Task: estimate the DFT (PBEsol) result for NaMgSb [P4/nmm] (+1% uniaxial strain along [110]).
Answer: conduction-band effective mass 0.39 m0